Relaxed structures from a DFT study of an adlayer of CH3CH(CH2)CH3 on Al/Cu-terminated θ-CuAl2(101)

They can include metastable forms and reference structures, such as a clean host or a free molecule. Learned potentials proposed many of the starting structures, and made any amorphous part.

A slab (Al48C36Cu24H81), relaxed in rev-vdW-DF2 with the first 30 atoms held:
189
Lattice="12.0884 0 0 -3.0221 11.6434 0 0 0 25" pbc="T T F"
Al 3.979 2.763 6
Al 10.023 2.763 6
Al 0.957 6.644 6
Al 7.001 6.644 6
Al -2.065 10.525 6
Al 3.979 10.525 6
Cu 0 1.254 6.348
Cu 6.044 1.254 6.348
Cu 3.022 5.135 6.348
Cu 9.066 5.135 6.348
Cu 0 9.016 6.348
Cu 6.044 9.016 6.348
Al 0.957 3.626 6.696
Al 7.001 3.626 6.696
Al 3.979 7.507 6.696
Al 10.023 7.507 6.696
Al 0.957 11.388 6.696
Al 7.001 11.388 6.696
Al 2.065 1.235 7.896
Al 8.11 1.235 7.896
Al -0.957 5.116 7.896
Al 5.088 5.116 7.896
Al 2.065 8.997 7.896
Al 8.11 8.997 7.896
Cu 3.022 3.607 8.244
Cu 9.066 3.607 8.244
Cu 0 7.488 8.244
Cu 6.044 7.488 8.244
Cu 3.022 11.369 8.244
Cu 9.066 11.369 8.244
Al 5.035 9.825 8.491
Al -0.992 9.859 8.546
Al 5.052 2.103 8.611
Al 11.059 2.083 8.576
Al 8.052 5.93 8.561
Al 2.016 5.952 8.618
Al 9.991 7.449 9.553
Al 7.027 11.287 9.648
Al 0.877 3.579 9.726
Al 4.002 7.432 9.655
Al 0.926 11.333 9.723
Al 7.093 3.569 9.764
Cu 2.998 9.848 10.126
Cu 2.863 2.108 10.219
Cu 6.078 5.897 10.169
Cu -0.119 5.973 10.158
Cu 9.083 9.83 10.187
Cu 9.086 2.063 10.3
Al 7.144 0.472 10.364
Al 3.936 4.459 10.507
Al 0.917 8.341 10.486
Al 0.718 0.69 10.56
Al 9.922 4.488 10.608
Al 7.291 8.067 10.606
Al 5.213 9.615 11.325
Al 4.999 2.045 11.477
Al 1.972 5.932 11.598
Al -0.962 9.841 11.574
Cu 3.031 8.135 11.784
Cu 9.174 0.176 11.866
Cu 3.09 0.462 11.899
Cu 6.048 4.246 11.902
Cu 9.437 7.972 11.862
Al 10.961 2.176 12.029
Cu 0.056 4.407 11.966
Al 5.105 6.838 12.214
Al 2.456 11.061 12.249
Al 8.171 5.884 12.281
Al 7.549 2.305 12.412
Al 2.086 3.123 12.62
Al -0.568 7.154 12.872
H 8.974 11.594 13.098
C -0.462 10.671 13.43
H 8.997 9.345 13.536
H 0.261 9.908 13.745
H 0.105 11.615 13.682
H 3.924 9.851 13.823
H 0.969 1.148 13.855
H 2.309 9.192 13.891
C 0.445 0.199 14.032
C 10.436 2.308 14.017
H 9.508 2.905 13.998
H 10.796 4.761 13.96
H 2.961 5.834 13.955
C 2.872 10.145 14.014
Al 6.693 10.919 13.989
H 6.343 1.048 14.192
H 8.42 4.327 14.161
C 8 5.344 14.241
C 5.321 7.248 14.172
C 7.326 1.537 14.301
H 6.407 7.29 14.279
H 4.942 8.275 14.311
H 8.047 0.703 14.398
H 10.081 1.343 14.445
H 3.535 2.034 14.445
H 3.672 3.764 14.382
C -1.647 10.722 14.383
C 2.935 2.954 14.531
H 0.391 4.769 14.536
H 6.942 5.191 14.48
C 9.587 9.485 14.471
H 5.806 3.605 14.613
H 1 6.704 14.72
H 0.718 8.412 14.733
H -1.947 8.561 14.657
H 0.31 2.563 14.814
C -0.628 4.449 14.788
C 0.202 7.442 14.822
H 11.814 0.363 14.851
C 3.176 6.316 14.924
H 2.81 7.345 14.859
C -0.696 2.943 15.014
H 5.043 5.314 15.039
H 9.721 6.282 15.037
H 7.885 8.002 14.985
H 4.425 0.597 15.238
C 4.664 6.33 15.202
H 8.877 9.626 15.289
C 8.711 6.05 15.402
H -1.247 10.916 15.396
H 8.161 3.085 15.522
C 2.802 10.598 15.487
C 7.317 2.389 15.569
C 6.025 3.167 15.598
H 3.644 11.285 15.631
H -0.938 5.004 15.674
H 2.604 5.792 15.694
H 5.202 2.486 15.834
C 8.086 7.353 15.836
H 0.659 10.732 15.814
H 1.473 3.72 15.939
H 6.629 9.278 15.875
C 6.481 10.369 15.915
H 5.38 10.482 15.94
C 1.553 11.361 15.876
H 1.229 1.172 15.995
C 2.357 3.069 15.98
H -1.317 6.82 16.28
C -0.344 7.317 16.293
H 3.96 8.936 16.271
H 6.036 3.958 16.36
H 7.151 7.172 16.368
H 2.212 8.696 16.366
C 11.059 2.569 16.465
H 9.339 4.273 16.549
H 8.76 7.876 16.528
H -1.198 9.345 16.508
C 3.01 9.441 16.459
C 1.944 1.73 16.596
H 2.828 1.101 16.746
H 11.363 1.537 16.672
H 9.983 2.626 16.664
H 3.874 4.531 16.673
C 8.809 5.214 16.686
C 4.925 6.69 16.694
H 0.779 5.473 16.79
H 5.309 7.709 16.818
H 9.159 11.037 16.836
H 4.653 0.066 16.919
H 8.284 0.94 16.899
C 7.45 1.646 16.903
C 3.28 3.7 17.045
C -0.567 8.635 17.047
H 7.802 4.986 17.067
H 6.534 1.096 17.163
H -0.51 3.216 17.189
H 5.655 6.01 17.158
C 0.558 6.464 17.206
H 9.903 0.341 17.301
H 4.002 6.623 17.289
H 0.383 9.133 17.282
C 7.004 10.893 17.277
H 1.518 6.966 17.404
H 3.974 2.958 17.466
H 9.333 5.778 17.478
H 3.017 9.799 17.502
H 1.494 1.893 17.587
C 8.475 10.619 17.587
H 7.631 2.373 17.714
H 8.673 9.541 17.67
H 2.661 4.07 17.881
H -1.064 8.423 18.008
H 0.062 6.312 18.18
H 5.084 10.575 18.29
H 6.226 9.22 18.446
C 6.145 10.319 18.414
H 8.741 11.076 18.553
H 6.478 10.709 19.389

A slab (Al48C36Cu24H81), relaxed in rev-vdW-DF2 with the first 30 atoms held:
189
Lattice="12.0884 0 0 -3.0221 11.6434 0 0 0 25" pbc="T T F"
Al 3.979 2.763 6
Al 10.023 2.763 6
Al 0.957 6.644 6
Al 7.001 6.644 6
Al -2.065 10.525 6
Al 3.979 10.525 6
Cu 0 1.254 6.348
Cu 6.044 1.254 6.348
Cu 3.022 5.135 6.348
Cu 9.066 5.135 6.348
Cu 0 9.016 6.348
Cu 6.044 9.016 6.348
Al 0.957 3.626 6.696
Al 7.001 3.626 6.696
Al 3.979 7.507 6.696
Al 10.023 7.507 6.696
Al 0.957 11.388 6.696
Al 7.001 11.388 6.696
Al 2.065 1.235 7.896
Al 8.11 1.235 7.896
Al -0.957 5.116 7.896
Al 5.088 5.116 7.896
Al 2.065 8.997 7.896
Al 8.11 8.997 7.896
Cu 3.022 3.607 8.244
Cu 9.066 3.607 8.244
Cu 0 7.488 8.244
Cu 6.044 7.488 8.244
Cu 3.022 11.369 8.244
Cu 9.066 11.369 8.244
Al 8.053 5.939 8.53
Al -1.031 9.839 8.546
Al 5.098 9.887 8.549
Al 5.072 2.103 8.599
Al 11.052 2.071 8.572
Al 2.058 5.981 8.625
Al 10.012 7.398 9.62
Al 0.898 3.543 9.712
Al 4.048 7.474 9.682
Al 7.099 3.616 9.757
Al 0.877 11.354 9.752
Al 7.067 11.378 9.751
Cu -0.034 5.932 10.144
Cu 2.875 2.074 10.173
Cu 9.033 2.108 10.244
Cu 6.096 5.901 10.201
Cu 8.998 9.798 10.22
Cu 2.935 9.861 10.153
Al 6.944 0.535 10.384
Al 3.952 4.399 10.38
Al 0.91 8.311 10.469
Al 0.778 0.621 10.613
Al 10.081 4.406 10.557
Al 7.234 8.033 10.609
Al 5.091 9.661 11.331
Al -0.957 9.859 11.42
Al 4.901 1.939 11.527
Al 1.965 5.952 11.646
Cu 8.911 0.315 11.817
Cu 2.98 8.168 11.81
Al 11.015 2.065 11.89
Cu 5.954 4.134 11.859
Al 8.207 5.764 11.931
Cu 9.501 7.999 11.926
Cu 2.984 0.436 11.993
Cu 0.207 4.296 11.962
Al 4.626 6.326 12.163
Al 7.536 10.185 12.291
Al 2.117 10.863 12.421
Al 7.399 2.261 12.489
Al 2.489 3.267 12.654
Al -0.633 6.794 13.059
H 0.06 9.446 13.568
H 9.591 2.973 13.736
H 6.315 7.218 13.697
H 1.513 1.24 13.802
C 10.317 2.142 13.808
H 4.78 8.071 13.782
H -2.128 10.636 13.788
C 2.324 0.485 13.864
C 8.025 5.28 13.902
C 5.243 7.082 13.892
H 9.725 1.234 13.972
H 0.384 3.955 14.049
H 8.301 4.214 13.977
H 8.932 7.96 13.986
H 6.954 5.311 14.145
H 3.519 9.642 14.051
H 5.214 10.136 14.099
H 1.865 9.209 14.226
H 8.42 11.512 14.168
H 7.807 0.483 14.295
H 6.181 1.126 14.314
C 7.242 1.424 14.35
H 4.137 4.235 14.28
C 2.533 10.083 14.257
C 7.84 10.587 14.259
H 3.109 0.914 14.477
H 4.15 2.515 14.46
C 3.471 3.381 14.489
H 2.896 5.941 14.541
C -0.485 9.624 14.509
H 8.537 9.801 14.546
C -1.305 10.881 14.469
H -1.158 8.774 14.658
H 0.016 1.698 14.837
H -1.162 4.486 14.756
H 0.909 5.913 14.837
H 9.878 5.924 14.752
C -0.313 3.805 14.899
C 8.53 7.531 14.927
H 7.465 7.761 14.943
C 11.264 2.393 14.974
C 8.801 6.048 14.976
C 0.248 6.775 14.995
H 0.925 7.641 14.958
H 5.995 8.839 15
H 6.252 3.852 15.116
H 3.036 7.606 15.078
C 5.64 9.86 15.074
H 5.173 5.448 15.248
C 4.864 6.502 15.248
C 3.351 6.582 15.306
H 0.243 9.605 15.322
H 9.484 0.137 15.368
C 6.804 10.74 15.374
H 4.626 0.932 15.457
H 8.471 2.728 15.527
C 7.529 2.178 15.659
C 2.608 10.659 15.702
H 1.4 1.947 15.785
H 0.205 4.097 15.813
H 2.111 4.385 15.76
H 8.991 8.055 15.768
H 4.872 9.894 15.848
H 3.578 11.159 15.755
C 6.412 3.153 15.941
C 2.841 3.581 15.899
C -1.871 11.061 15.887
H 0.427 0.23 15.963
C 4.617 0.062 16.119
H 5.487 2.594 16.086
H 0.585 11.304 16.144
H -2.378 10.146 16.203
H 2.948 6.316 16.286
C 10.752 2.207 16.413
C 8.555 5.52 16.396
H -1.139 5.885 16.399
C -0.333 6.626 16.444
C 2.107 2.385 16.478
H 8.927 4.495 16.518
H 6.524 7.252 16.533
H 10.19 1.291 16.574
H 7.486 5.508 16.622
C 5.443 7.103 16.552
H -1.634 8.421 16.562
H -1.084 11.251 16.626
H 10.117 3.05 16.716
H 3.366 8.821 16.662
H 8.287 0.44 16.841
H 2.817 1.607 16.778
H 4.556 4.703 16.802
H 4.989 8.061 16.816
H 1.63 9.053 16.812
C 2.593 9.581 16.792
C 7.271 10.406 16.808
C 7.677 1.34 16.949
H 6.595 3.719 16.863
H 7.689 9.391 16.862
H 4.844 0.418 17.137
H -0.48 2.2 17.103
C 3.749 4.028 17.071
H 1.143 5.122 17.138
C -0.9 7.868 17.142
H 9.043 6.154 17.151
H 8.012 11.101 17.215
H 6.696 1.036 17.336
H 1.568 2.688 17.391
H 5.225 6.416 17.385
H -0.106 8.577 17.416
C 0.681 6.06 17.459
H 6.4 10.423 17.484
H 4.2 3.159 17.571
H 8.143 1.965 17.729
H 1.485 6.783 17.667
H 3.123 4.531 17.827
H 2.737 10.044 17.782
H -1.386 7.562 18.084
H 0.165 5.861 18.413

A slab (Al48C40Cu24H90), relaxed in rev-vdW-DF2 with the first 30 atoms held:
202
Lattice="12.0884 0 0 -3.0221 11.6434 0 0 0 25" pbc="T T F"
Al 3.979 2.763 6
Al 10.023 2.763 6
Al 0.957 6.644 6
Al 7.001 6.644 6
Al -2.065 10.525 6
Al 3.979 10.525 6
Cu 0 1.254 6.348
Cu 6.044 1.254 6.348
Cu 3.022 5.135 6.348
Cu 9.066 5.135 6.348
Cu 0 9.016 6.348
Cu 6.044 9.016 6.348
Al 0.957 3.626 6.696
Al 7.001 3.626 6.696
Al 3.979 7.507 6.696
Al 10.023 7.507 6.696
Al 0.957 11.388 6.696
Al 7.001 11.388 6.696
Al 2.065 1.235 7.896
Al 8.11 1.235 7.896
Al -0.957 5.116 7.896
Al 5.088 5.116 7.896
Al 2.065 8.997 7.896
Al 8.11 8.997 7.896
Cu 3.022 3.607 8.244
Cu 9.066 3.607 8.244
Cu 0 7.488 8.244
Cu 6.044 7.488 8.244
Cu 3.022 11.369 8.244
Cu 9.066 11.369 8.244
Al 8.093 5.974 8.535
Al 5.035 2.055 8.621
Al 11.072 2.064 8.562
Al 2.051 5.958 8.553
Al -1.007 9.862 8.578
Al 5.062 9.861 8.611
Al 0.951 3.523 9.611
Al 7.031 3.559 9.685
Al 10.09 7.414 9.734
Al 3.922 7.473 9.728
Al 7.063 11.398 9.782
Al 0.879 11.375 9.856
Cu 0.055 5.892 10.129
Cu 6.026 5.936 10.11
Cu 9.101 2.07 10.217
Cu 2.873 9.864 10.212
Cu 9.005 9.86 10.194
Cu 2.981 2.107 10.257
Al 7.038 0.58 10.362
Al 7.041 8.229 10.424
Al 10.254 4.267 10.514
Al 3.933 4.547 10.519
Al 0.875 8.313 10.482
Al 0.916 0.641 10.552
Al 8.231 5.873 11.357
Al 5.031 9.697 11.454
Al -0.98 9.891 11.535
Al 5.114 2.068 11.588
Cu 6.125 4.269 11.849
Al 1.934 5.973 11.764
Cu 8.961 0.383 11.924
Cu 0.223 4.059 11.868
Cu 9.136 8.144 11.876
Cu 3.035 8.216 11.954
Cu 3.046 0.539 12.207
Al 11.188 1.793 12.204
Al 8.264 3.141 12.314
Al 5.097 6.813 12.252
Al 7.551 10.163 12.336
Al 2.456 3.292 12.596
Al 2.85 11.13 12.556
H -0.962 6.569 12.818
C 1.921 7.064 13.572
H -0.135 5.254 13.702
H 2.453 8.043 13.749
H 9.466 4.718 13.828
C -0.539 6.282 13.795
H 5.919 5.006 13.871
H 6.779 8.347 13.916
H 8.861 11.625 13.929
C 5.796 6.105 14.032
H 6.836 6.478 14.044
H 9.634 8.172 14.015
H 0.201 8.267 14.007
C 3.64 0.252 14.122
C 11.742 1.073 14.069
H 0.675 1.488 14.051
C 9.01 3.748 14.088
H 2.563 6.377 14.142
H 1.128 10.917 14.132
C 7.184 9.334 14.166
H 7.472 0.232 14.298
H 4.432 1.003 14.268
H 9.858 3.091 14.316
C 0.544 7.246 14.267
H 4.381 10.133 14.341
H 9.131 1.08 14.42
H 4.16 4.015 14.371
C 3.751 11.036 14.41
C 3.183 3.52 14.494
H -1.359 6.224 14.521
H 6.317 9.936 14.47
H -1.47 10.242 14.546
H 6.187 3.102 14.718
H 0.414 3.756 14.747
H 3.421 2.506 14.825
H 4.062 8.134 14.85
H 8.637 7.111 15.044
C 9.167 8.078 15.021
H 1.872 0.959 15.12
H 7.355 1.892 15.238
H 7.632 4.917 15.18
H 1.764 9.452 15.186
C 2.684 0.254 15.331
C 8.112 3.942 15.316
H 2.29 5.285 15.349
C 8.217 9.231 15.284
H 8.796 10.158 15.263
C 9.625 0.828 15.371
C 11.036 1.358 15.398
C 6.991 2.9 15.443
H 4.194 5.715 15.376
C 5.112 6.312 15.394
H 10.985 2.451 15.502
C -0.951 10.519 15.475
H 6.591 11.384 15.472
C 2.369 4.222 15.599
C 0.969 3.663 15.692
C 4.685 7.738 15.659
H -0.177 9.768 15.651
H 5.432 0.314 15.798
C 0.656 7.138 15.806
H 9.987 8.039 15.752
H 5.532 8.416 15.786
C 3.08 11.092 15.796
H 1.04 2.603 15.939
H 0.434 6.115 16.137
C 2.282 9.828 16.076
H 9.039 1.233 16.2
H 1.651 7.398 16.186
H -0.072 7.798 16.303
H -1.654 10.47 16.317
H 6.539 2.881 16.449
H 2.952 9.046 16.423
H 0.376 4.14 16.5
H 9.74 4.797 16.483
H 3.919 1.601 16.577
C 8.928 4.05 16.619
C 5.923 5.844 16.612
H 6.931 6.283 16.614
H 4.11 7.753 16.596
C 3.278 0.716 16.68
C 11.657 0.848 16.715
H 6.033 4.758 16.657
C 7.679 9.118 16.723
H 8.585 11.402 16.793
H 0.607 1.147 16.874
H 9.394 3.092 16.89
H 7.247 8.133 16.931
H 6.914 9.875 16.949
H 1.539 9.964 16.872
C 3.004 4.151 17.004
H 4.098 4.172 16.979
H 4.834 10.539 16.999
C 4.017 11.277 17.003
H 7.475 0.636 17.062
H 0.834 11.581 17.187
H 2.461 0.985 17.369
H 8.508 9.265 17.438
H 2.703 3.231 17.524
H 8.288 4.369 17.461
H 5.419 6.163 17.539
H 11.069 1.253 17.558
H 2.659 5 17.621
H 9.676 7.171 17.865
H 3.44 11.121 17.931
Al -1.146 5.136 18.691
C 10.211 6.995 18.816
H -0.999 7.666 18.784
H 7.439 6.815 19.034
H 10.302 2.68 19.145
H 0.618 1.859 19.523
H 1.184 3.542 19.536
C 10.492 3.541 19.81
H 8.121 5.519 20.043
C 7.977 6.61 19.971
C 9.314 7.351 20.015
H 9.088 8.435 19.951
C 0.781 2.736 20.171
H 9.53 3.764 20.312
C -0.528 3.152 20.848
H 7.328 6.912 20.807
H 1.55 2.472 20.913
H 10.828 1.129 21.169
C 10.037 7.115 21.344
H -1.093 7.657 21.379
H -0.315 4.03 21.489
H 10.249 6.042 21.493
C 11.05 2.032 21.762
H 9.429 7.45 22.198
H 10.126 2.328 22.28
H -0.289 1.763 22.523

A slab (Al48C40Cu24H90), relaxed in rev-vdW-DF2 with the first 30 atoms held:
202
Lattice="12.0884 0 0 -3.0221 11.6434 0 0 0 25" pbc="T T F"
Al 3.979 2.763 6
Al 10.023 2.763 6
Al 0.957 6.644 6
Al 7.001 6.644 6
Al -2.065 10.525 6
Al 3.979 10.525 6
Cu 0 1.254 6.348
Cu 6.044 1.254 6.348
Cu 3.022 5.135 6.348
Cu 9.066 5.135 6.348
Cu 0 9.016 6.348
Cu 6.044 9.016 6.348
Al 0.957 3.626 6.696
Al 7.001 3.626 6.696
Al 3.979 7.507 6.696
Al 10.023 7.507 6.696
Al 0.957 11.388 6.696
Al 7.001 11.388 6.696
Al 2.065 1.235 7.896
Al 8.11 1.235 7.896
Al -0.957 5.116 7.896
Al 5.088 5.116 7.896
Al 2.065 8.997 7.896
Al 8.11 8.997 7.896
Cu 3.022 3.607 8.244
Cu 9.066 3.607 8.244
Cu 0 7.488 8.244
Cu 6.044 7.488 8.244
Cu 3.022 11.369 8.244
Cu 9.066 11.369 8.244
Al 5.066 2.111 8.543
Al 11.117 2.09 8.519
Al 8.079 5.968 8.539
Al 2.055 5.988 8.581
Al -0.962 9.886 8.62
Al 5.07 9.853 8.578
Al 0.96 3.579 9.687
Al 1.035 11.386 9.717
Al 4.027 7.407 9.823
Al 10.017 7.528 9.757
Al 7.084 11.274 9.774
Al 6.989 3.556 9.971
Cu 9.057 2.024 10.119
Cu 2.927 2.059 10.145
Cu -0.038 5.966 10.144
Cu 2.998 9.807 10.138
Cu 6.064 5.896 10.196
Al 7.105 8.276 10.274
Cu 9.132 9.857 10.339
Al 4.165 4.345 10.444
Al 10.096 4.31 10.461
Al 6.987 0.543 10.553
Al 0.732 8.326 10.608
Al 1.09 0.424 10.659
Cu 5.146 2.055 11.117
Al 11.252 2.044 11.353
Al 2.142 5.908 11.436
Al 8.16 5.87 11.385
Al 5.119 9.74 11.458
Cu 9.108 0.361 11.87
Cu 0.183 4.272 11.919
Cu 3.029 8.168 11.941
Cu 3.25 0.465 11.951
Cu 8.952 8.127 12.045
Al -1.413 6.354 12.235
Al 2.477 3.22 12.336
Al -1.106 9.868 12.307
Al 1.642 10.185 12.299
Al 7.657 10.192 12.603
Al 6.597 7.711 12.863
H 10.294 1.04 13.445
H 8.995 3.734 13.36
H 3.679 8.816 13.744
C 2.712 9.366 13.909
C 10.65 0.109 13.969
C -1.027 5.542 14.04
H 11.725 0.337 14.101
H -0.284 4.716 14.059
H 1.477 6.881 14.097
H 3.824 4.126 14.242
H 4.826 6.437 14.202
H 3.104 10.369 14.179
C 3.069 3.313 14.264
C -1.363 9.468 14.306
H 2.931 0.406 14.396
H 7.951 0.425 14.357
H 0.412 2.454 14.351
C 9.277 3.752 14.426
H 6.397 5.668 14.398
C 5.887 6.652 14.419
H -0.651 8.632 14.447
H 9.738 8.988 14.441
H 3.625 2.403 14.544
H 10.036 2.969 14.584
H -0.518 6.37 14.565
H 9.032 5.86 14.681
H 5.289 10.37 14.758
C 9.826 5.113 14.852
H 8.384 3.483 15.015
H 1.52 4.592 15.013
H 3.009 6.763 14.974
C 1.997 7.192 15.016
C 2.037 8.709 15.127
C 5.399 11.408 15.112
H 0.995 9.043 15.182
C 9.894 0.101 15.312
C 0.882 2.578 15.343
C 1.985 3.635 15.305
H 0.958 10.948 15.298
C -0.014 11.454 15.322
C -1.198 10.498 15.442
H -2.098 11.131 15.423
H 8.177 7.772 15.507
H 1.283 1.603 15.649
H 9.942 1.131 15.716
C 6.05 7.294 15.814
H 5.68 8.337 15.768
H 1.476 6.746 15.879
H 7.71 9.835 15.939
H 0.091 2.842 16.062
H 4.835 11.512 16.052
H 3.034 0.513 16.171
C 10.172 5.117 16.346
C 7.509 7.328 16.264
H 3.791 8.889 16.43
C 2.721 9.141 16.427
C 7.504 10.829 16.359
H 7.854 6.302 16.454
H 2.649 10.24 16.538
H -1.078 4.432 16.552
C 2.577 3.822 16.706
H 3.375 4.576 16.706
H 10.477 6.123 16.673
H 4.173 6.551 16.689
H 8.45 11.243 16.737
H 5.803 1 16.804
C -1.189 9.774 16.797
C 5.251 6.552 16.892
H -2.074 9.131 16.919
H -0.299 9.129 16.89
H 9.322 4.796 16.97
H 5.586 5.503 16.953
H 8.068 2.103 17.137
H 3.013 2.879 17.072
H 7.622 7.893 17.202
H 6.833 10.699 17.223
H 2.256 8.655 17.301
H 1.804 4.137 17.429
H -1.189 10.501 17.632
H 4.449 1.475 17.815
C 5.51 1.172 17.86
H 6.024 3.274 17.901
H 5.405 7.014 17.882
C 7.831 2.175 18.21
C 6.326 2.348 18.432
H 4.946 10.426 18.362
H 2.156 0.914 18.544
H 8.395 3.028 18.622
H 9.904 7.089 18.557
H 0.366 7.586 18.624
H 8.207 1.261 18.697
Al 2.519 11.081 18.877
H 0.442 0.789 19.017
H 4.13 9.106 19.2
C 4.288 10.203 19.225
C 1.418 1.22 19.303
H 1.327 2.316 19.256
H -0.523 5.257 19.326
C 9.848 7.425 19.605
H 9.592 8.494 19.601
C 0.255 7.923 19.677
Al 0.314 9.92 19.735
H 7.032 10.166 19.725
C 6.01 2.556 19.916
H 4.928 2.688 20.079
H 9.017 6.882 20.082
H 1.205 7.604 20.156
H 6.526 3.439 20.325
C -0.914 7.154 20.322
C -0.637 5.645 20.353
H 6.337 1.684 20.513
H 6.3 8.768 20.546
H -2.108 10.432 20.52
C 5.034 10.542 20.529
C 6.409 9.865 20.582
H 5.206 11.635 20.571
C 1.822 0.746 20.701
H 10.63 5.088 20.834
C -1.114 10.856 20.764
H 2.825 1.166 20.92
H 0.292 5.42 20.899
H -1.021 7.497 21.369
H 6.957 10.121 21.504
H -0.17 0.918 21.56
C 0.847 1.304 21.745
H 0.801 2.405 21.711
H 3.973 9.078 21.743
C 4.2 10.157 21.755
H -0.933 10.542 21.815
H 3.237 10.696 21.779
H 4.729 10.38 22.694
H 1.137 1.004 22.762

A slab (Al48C40Cu24H90), relaxed in rev-vdW-DF2 with the first 30 atoms held:
202
Lattice="12.0884 0 0 -3.0221 11.6434 0 0 0 25" pbc="T T F"
Al 3.979 2.763 6
Al 10.023 2.763 6
Al 0.957 6.644 6
Al 7.001 6.644 6
Al -2.065 10.525 6
Al 3.979 10.525 6
Cu 0 1.254 6.348
Cu 6.044 1.254 6.348
Cu 3.022 5.135 6.348
Cu 9.066 5.135 6.348
Cu 0 9.016 6.348
Cu 6.044 9.016 6.348
Al 0.957 3.626 6.696
Al 7.001 3.626 6.696
Al 3.979 7.507 6.696
Al 10.023 7.507 6.696
Al 0.957 11.388 6.696
Al 7.001 11.388 6.696
Al 2.065 1.235 7.896
Al 8.11 1.235 7.896
Al -0.957 5.116 7.896
Al 5.088 5.116 7.896
Al 2.065 8.997 7.896
Al 8.11 8.997 7.896
Cu 3.022 3.607 8.244
Cu 9.066 3.607 8.244
Cu 0 7.488 8.244
Cu 6.044 7.488 8.244
Cu 3.022 11.369 8.244
Cu 9.066 11.369 8.244
Al 5.05 2.16 8.504
Al 8.082 6.032 8.493
Al -0.891 9.881 8.515
Al 11.012 2.035 8.602
Al 2.022 6.008 8.584
Al 5.078 9.872 8.654
Al 0.969 3.598 9.495
Al 7.028 3.604 9.815
Al 3.976 7.498 9.793
Al 10.117 7.452 9.835
Al 7.102 11.251 9.806
Al 0.99 11.391 9.771
Cu 3.001 2.042 10.078
Cu 6.033 5.868 10.08
Cu 9.193 9.742 10.084
Al 6.592 0.948 10.277
Cu 8.996 1.887 10.311
Cu 9.242 4.904 10.341
Cu -0.132 5.76 10.29
Cu 3.129 9.902 10.339
Al 7.238 8.186 10.41
Al 4.123 4.373 10.471
Al 0.776 0.603 10.558
Al 1.155 8.137 10.598
Cu 2.291 6.013 11.182
Al 11.196 3.23 11.277
Al -0.732 9.845 11.319
Al 5.113 10.997 11.736
Cu 2.824 0.516 11.997
Al 2.067 3.483 11.97
Al 4.624 2.286 12.197
Al 10.327 5.925 12.2
Al 8.647 3.426 12.309
H 6.566 5.562 12.317
Al 10.378 0.886 12.379
C 7.203 8.208 12.407
Al 2.136 11.194 12.366
H 5.128 7.632 12.538
Cu 6.979 1.613 12.583
H 8.162 7.749 12.709
H 7.284 9.276 12.693
Cu 0.532 1.665 12.829
H 2.944 7.946 12.87
C 2.66 6.889 12.991
C 6.051 7.519 13.137
H -2.253 8.926 13.089
H 3.586 6.327 13.202
C 6.331 6.032 13.292
H 0.624 4.971 13.421
H 5.474 5.487 13.712
H -0.637 8.74 13.839
H 1.416 9.331 13.879
H 7.2 5.866 13.952
H 0.808 7.341 14.001
C -1.716 8.835 14.049
Al 2.603 1.942 14.066
C 1.997 10.238 14.112
C 10.125 6.271 14.152
C 1.702 6.709 14.16
Al 8.493 0.591 14.343
H 2.147 4.618 14.271
C 1.259 5.271 14.272
H 5.463 9.206 14.362
H 3.013 9.901 14.384
H 9.37 5.537 14.49
H -1.013 5.877 14.544
C 5.792 8.162 14.489
Cu 7.636 2.922 14.623
H -1.865 9.779 14.593
H 4.278 4.228 14.779
C 9.865 7.629 14.833
H 0.394 11.419 14.892
H 5.302 1.323 14.973
H -0.843 3.796 15.018
H 5.01 7.628 15.046
H 8.774 7.753 14.951
H 6.706 8.173 15.108
H 0.707 5.059 15.194
Al 0.082 1.49 15.325
C 1.358 11.002 15.274
H 10.022 2.673 15.474
C 2.368 7.119 15.483
H 2.718 8.153 15.451
C 5.278 0.504 15.709
H 3.237 6.475 15.68
H 6.31 0.142 15.816
C 11.016 3.058 15.804
H 6.724 10.567 15.832
C 4.432 4.127 15.866
H 5.214 3.348 15.975
H 8.924 10.703 16.023
C 2.579 2.394 16.058
H -0.499 7.471 16.131
H 3.985 9.571 16.132
C 6.07 11.414 16.112
H 4.824 5.079 16.248
H 6.662 5.997 16.204
C -1.588 7.61 16.222
H 0.361 9.292 16.194
H -1.505 11.222 16.237
H 1.677 7.022 16.337
H 2.414 4.508 16.398
H 9.778 0.565 16.462
H 3.104 1.547 16.528
H 1.574 2.338 16.53
H 8.369 5.957 16.482
C 1.004 10.13 16.482
C -2.548 11.514 16.458
C 3.159 3.722 16.585
H 4.979 0.913 16.683
H 10.121 6.777 16.828
H -1.77 8.543 16.765
H 9.939 4.5 16.946
Al 7.339 3.731 16.988
H 0.155 5.408 16.988
C 7.408 5.741 16.979
H 5.329 8.853 17.038
H 1.905 9.723 16.958
C 10.766 3.784 17.142
C 4.543 9.621 17.073
H 0.47 10.723 17.242
C 5.163 10.994 17.294
H 7.371 0.084 17.395
C -0.16 4.617 17.68
H 7.318 7.738 17.757
H 9.496 2.176 17.887
H 0.709 3.98 17.892
H 3.859 9.361 17.897
H 5.95 1.956 17.992
C -2.765 11.508 17.989
C 3.396 3.679 18.098
H 5.046 6.714 18.061
H 8.749 9.393 18.055
H 11.326 0.229 18.18
C 10.295 2.841 18.243
C 7.232 6.707 18.163
H 4.145 2.918 18.352
H 7.583 1.716 18.506
H 1.125 1.822 18.48
C 6.793 2.485 18.474
H 3.761 4.651 18.462
H -1.653 9.709 18.536
H 2.269 0.471 18.589
H 11.119 2.208 18.597
H -0.448 5.107 18.625
C 9.405 10.099 18.586
H 6.693 10.206 18.638
C 5.89 10.959 18.645
H 2.482 3.438 18.657
C 1.221 0.767 18.762
C 5.85 6.595 18.805
H 9.331 6.683 18.796
H 9.352 0.284 18.919
H 9.914 3.401 19.11
C 8.325 6.551 19.221
H 5.727 5.612 19.285
H 5.18 10.682 19.442
H 5.705 7.367 19.578
H 9.106 10.105 19.647
H 8.278 5.549 19.672
H 1.031 0.696 19.845
H 4.633 1.468 19.912
C 6.395 2.783 19.934
H 5.78 3.699 19.979
H 8.204 7.288 20.03
H 6.129 0.691 20.479
C 5.55 1.63 20.499
H 8.252 3.812 20.497
C 7.614 2.985 20.836
H 8.234 2.073 20.85
H 5.253 1.822 21.543
H 7.309 3.201 21.872
